Computed values

PET-OMat-S (machine-learned potential) run on cubic Cu4AgSm (space group #216), Pd_{Ag}, 1 in 4 (remark: not the ground state) finished: substitution energy = -0.72 eV
PET-OMat-S (machine-learned potential) run on InGa5As2Sb4 (space group P3m1), neutral Ga vacancy (site 4 of 5), 36-atom cell, from the pure elements finished: defect formation energy = 2.05 eV